Q: What does one-shot HSE06 on r²SCAN+rVV10 orbitals and geometries give for a T-phase (P42/nmc) ZrO<sub>2</sub> (100) film with 8 layers of metal ions and vacuum on both sides (indices for (a, b, c) = (3.6, 3.6, 5.2) Å, substitutional NH on O sites, 3 per 37 Å² on each side) (remark: this method missed its lab check; it may have no barrier to the lower form; sensitive to the arrangement of H; only metastable; the k-mesh can miss a band edge)?
A: The bulk-referenced ionization potential on the side with the higher vacuum level is 6.42 eV and the IP (bulk VBM, lower-vacuum-level side) is 6.33 eV.